Calculated properties

- Sc2Ni2Zn, film, in (010) orientation,, thickness t ≈ 8 Å (ordered-cell indices), Co substitution at the outermost Ni sites: HISS DOS near EF (about ±0.2 eV) 0.434 states/eV per atom
- TiMnS4 (#10): r²SCAN+rVV10 DOS near EF (about ±0.2 eV) 0.080 states/eV per atom, spin polarization near the Fermi level 57.30 %, maximum spin magnetic moment on a single atom 3.049 μB
- Ba3CaMg (Cmcm): OFR2 DOS near EF (about ±0.2 eV) 1.506 states/eV per atom
- Ti2Pt2Pd (#127), (100) face, 3.6 Å thick: rMS-RPBEl DOS near EF (about ±0.2 eV) 1.226 states/eV per atom
- TiTa2NbC4 (#119): rev-vdW-DF2 DOS near EF (about ±0.2 eV) 0.325 states/eV per atom
- ordered LaAgSi0.5Sn0.5 (#156), (11-20) face, 7.0 Å thick: SG4 DOS near EF (about ±0.2 eV) 0.685 states/eV per atom
- Zr8Au (#139), (001) face, 6.3 Å thick: r²SCAN (remark: doubtful) DOS near EF (about ±0.2 eV) 1.269 states/eV per atom
- Zr2SeTe3 (P-3m1), sheet, 2 layers: MS-B86bl DOS near EF (about ±0.2 eV) 0.172 states/eV per atom
- ordered Ta0.5Nb0.5C (#160): HSE DOS near EF (about ±0.2 eV) 0.049 states/eV per atom
- Y5Ag (#123): r²SCAN+D3(BJ)+SOC DOS near EF (about ±0.2 eV) 1.477 states/eV per atom
- La6BiSe5 (#12), (010) face, 13.0 Å thick: GGA-PBEsol DOS near EF (about ±0.2 eV) 0.503 states/eV per atom
- B19 WIr (#51), (001) face, 14.4 Å thick: DFT-LDA DOS near EF (about ±0.2 eV) 0.805 states/eV per atom
- MnFe2Ni2 (#123): r²SCAN DOS near EF (about ±0.2 eV) 0.624 states/eV per atom, spin polarization near the Fermi level -52.33 %, maximum spin magnetic moment on a single atom 3.680 μB
- L21 UNi2In: HSE12 DOS near EF (about ±0.2 eV) 0.722 states/eV per atom, Fermi velocity averaged over the Fermi surface 3.631 10⁵ m/s
- HfNi2Si2 (P4/nmm): GGA-PBEsol DOS near EF (about ±0.2 eV) 0.435 states/eV per atom, G_VRH 71.79 GPa, VRH Young's modulus 191.6 GPa, c11 280.8 GPa, c12 122.5 GPa, c13 173.2 GPa
- Pt2NiAg (#166), (11-20) face, 4.1 Å thick: HSE DOS near EF (about ±0.2 eV) 0.303 states/eV per atom, spin polarization near the Fermi level -6.40 %, maximum spin magnetic moment on a single atom 1.423 μB